[PBEsol] Si(001) + 2 C + 1 O (structure 323340): E − E_start = -2.55 eV
[PBEsol] HfO2: the (−111) surface of monoclinic HfO2 with 2 Cl, 2 F and 2 H added, structure a672a1: E − E_start = -2.91 eV